{"formula": "scandium indium oxide ScInO₃", "sg": "R3c", "case": "+0.5% (101̄0) biaxial strain", "xc": "PBEsol", "lattice parameter c [Å]": 14.49, "density ρ [g/cm³]": 5.652, "mean distance to the closest neighbouring atom [Å]": 2.073, "minimum distance from In to its nearest neighbors [Å]": 2.128, "maximum first-shell bond length around indium [Å]": 2.277, "strain component in the direction normal to (101̄0) [%]": -0.460}